Simulation summary

* monoclinic La6As3Te2Se (C2/m): r2SCAN+rVV10 centre of gravity of the occupied Se 4p states with respect to the Fermi energy -4.05 eV
* monoclinic MnIr5 (P2/m): DFT-r2SCAN shortest Ir–Ir bond length 2.69 Å, closest Mn–Ir contact distance 2.69 Å
* monoclinic BaSr2Al2As4 (C2/m): DFT-HSE06 theoretical minimum direct band gap 0.98 eV, theoretical fundamental gap including spin–orbit effects 0.81 eV
* hexagonal MgAuZn (P-62m): DFT-r2SCAN hyperbolic spectral bandwidth Δ(ħω) 0.00 eV, average interband contribution to Im(ε) in the 800–2500 nm range 74
* rhombohedral Ti4Ni3Pd (R-3m): DFT-r2SCAN formation energy per atom -0.36 eV per atom
* rhombohedral Sc3HfNi8 (R3m): DFT-r2SCAN theoretical VBM–CBM gap 0.00 eV
* orthorhombic Y3Pd2Sn3 (Cmcm): DFT-r2SCAN N(EF) including spin-orbit coupling 0.31 per eV per atom
* tetragonal MgCo8 (I4/mmm): DFT-r2SCAN Mg magnetic moment -0.09 μ_B
* triclinic NiNb2O6 (nickel niobate) (P-1): r2SCAN+U ratio of bulk modulus to shear modulus 1.85, longitudinal speed of sound 5.73 km/s, transverse wave speed cT 3.21 km/s, mean sound speed 3.57 km/s, Debye temperature (ΘD) 460 K, glass limit of κ_lat 1.3 W/(m·K)
* tetragonal ScPd2Ag (P4/mmm): DFT-r2SCAN closest Pd–Ag contact distance 2.81 Å, closest Sc–Pd contact distance 2.81 Å
* monoclinic SnWO4 (tin tungstate) (P21/c): DFT-r2SCAN average net Bader charge per Sn atom 1.58 e, average net Bader charge per W atom 3.06 e, average net Bader charge per O atom -1.16 e
* tetragonal HfAg4Zn5 (P4/mmm): DFT-r2SCAN average net Bader charge per Hf atom 0.99 e, average net Bader charge per Ag atom -0.31 e, average net Bader charge per Zn atom 0.05 e
* monoclinic Cs2MgPu2Se6 (C2/m): r2SCAN+rVV10 valence band effective density of states Nv at 300 K 9.1e+19 cm^-3, spacing between the uppermost valence band and the next one of like spin 0.19 eV, energy distance to the opposite-spin VBM 0.49 eV
* tetragonal Fe4Pt5Al (P4/mmm): DFT-r2SCAN average net Bader charge per Fe atom 0.78 e, average net Bader charge per Pt atom -1.07 e, average net Bader charge per Al atom 2.22 e
* tetragonal YTi4Ir5 (P4/mmm): DFT-r2SCAN wavelength at the reflectance minimum 560 nm, dip reflectance 48 %
* tetragonal K2MgB4N4H20 (I41/a): DFT-r2SCAN single-crystal elastic constant C16 -3.1 GPa
* trigonal La14Ru3Pt6 (P3m1): DFT-r2SCAN ωp 1.55 eV, Fermi velocity vF (rms) 1.74 ×10⁵ m/s, resistivity–mean free path product (ρλ) 38.4 ×10⁻¹⁶ Ω m², plasma frequency along the direction where it is lowest 1.49 eV, max. plasma freq. 1.65 eV, best-axis ρλ 34.3 ×10⁻¹⁶ Ω m²
* K2AgGa3F12 (R-3m): DFT-r2SCAN Ga 4p orbital occupancy per atom 0.6, occupied Ga 4p band center relative to the valence band maximum -5.52 eV, F 2p orbital occupancy per atom 5.6, occupied F 2p band center relative to the valence band maximum -3.92 eV
* Au2IBr (P2/c): r2SCAN+rVV10 theoretical minimum direct band gap 2.12 eV, theoretical fundamental gap including spin–orbit effects 1.98 eV
* monoclinic AgZnAl4 (C2/m): DFT-r2SCAN unscreened Drude plasma frequency ħω_p 9.17 eV, minimum Drude plasma frequency over polarization directions 8.79 eV, first (lowest) plasmon energy 15.01 eV, −ε1/ε2 at 633 nm 1.1, total solar absorptance of an opaque surface 16 %, daylight transmission at 10 nm thickness 10 %
* orthorhombic SrCu3Ga (Imma): DFT-r2SCAN interband ε2 at 3 eV 6.6, interband ε2 at 5 eV 4.8
* monoclinic K2CaHgF6 (P21/c): DFT-r2SCAN K 3p orbital occupancy per atom 6.0, occupied K 3p band center relative to the valence band maximum -10.38 eV, Hg 5d orbital occupancy per atom 9.9, occupied Hg 5d band center relative to the valence band maximum -3.45 eV, F 2p orbital occupancy per atom 5.8, occupied F 2p band center relative to the valence band maximum -1.77 eV
* GdAl2 (Fd-3m): DFT-r2SCAN formation energy per atom -0.57 eV per atom
* chalcopyrite lithium gallium telluride: r2SCAN+rVV10 occupied Te 5p band center relative to the valence band maximum -1.85 eV
* orthorhombic LaSc3Pt2 (Pmc21): DFT-r2SCAN closest Sc–Pt contact distance 2.63 Å, closest La–Pt contact distance 2.95 Å
* tetragonal HfMnAl2 (P4/mmm): DFT-r2SCAN reflectance (λ = 450 nm) 47 %, reflectance (λ = 550 nm) 51 %, reflectance (λ = 633 nm) 55 %, reflectance (λ = 650 nm) 55 %
* tetragonal Sc2Ge (P4/nmm): DFT-r2SCAN interband ε2 at 0.5 eV 20, interband ε2 at 0.75 eV 21, interband ε2 at 1 eV 14, interband ε2 at 1.25 eV 16, interband ε2 at 1.5 eV 17, interband ε2 at 2 eV 23
* monoclinic AmS2 (americium disulfide) (P21/c): DFT-r2SCAN Js 1.09 T, degree of spin polarisation at the Fermi energy 98 %
* orthorhombic NiPtO4 (Cmmm): r2SCAN+U formation energy per atom -0.74 eV per atom
* triclinic BaHgSn2Cl8 (P-1): r2SCAN+rVV10 average net Bader charge per Ba atom 1.64 e, average net Bader charge per Hg atom 0.91 e, average net Bader charge per Sn atom 1.34 e, average net Bader charge per Cl atom -0.65 e
* tetragonal Ba2CuOsO6 (I4/mmm): r2SCAN+U C_abs/V of a small sphere in water (400–700 nm) 6.3 μm²/μm³, C_abs/V of a small sphere in water (700–1350 nm) 0.72 μm²/μm³
* orthorhombic La2ScSbO7 (Imma): DFT-r2SCAN splitting of the top two valence bands 0.23 eV